*MoO₂I₂ → *MoOI₂ + *O on Mo(321) predosed with hydrogen to 10.8 atoms nm⁻² (supercell area of 1.11 nm²) was studied in rev-vdW-DF2 (remark: the layer rearranges into a higher form than its reference, and a lower one may exist), where its Mo-O bond length in the transition state (breaking bond) equals 2.50 angstrom, its ν‡ (magnitude of the imaginary frequency, fixed slab) equals 91 cm-1, its q_Bader(ads) at the TS equals -2.06 e and its ΔZPE‡ (forward) equals -0.03 eV.